Simulation summary

When orthorhombic Y$_{2}$ScRuGa$_{3}$Ge$_{2}$ (Amm2) is calculated with DFT-r2SCAN, the optical reflectivity R at 450 nm is 54 %, the optical reflectivity R at 550 nm is 47 %, the optical reflectivity R at 633 nm is 48 % and the optical reflectivity R at 650 nm is 49 %.